Simulation summary

With DFT (r2SCAN), we obtain for tetragonal Ga2VTi2 in #127 a field gradient Vzz (Ti) of 2.09 ×10²¹ V/m², a field gradient's asymmetry (Ti) of 0.21, a quadrupole coupling size (Ti) of 12.5 MHz, a highest NQR line (Ti) of 2.66 MHz, a field gradient Vzz (V) of 1.63 ×10²¹ V/m² and a field gradient's asymmetry (V) of 0.00.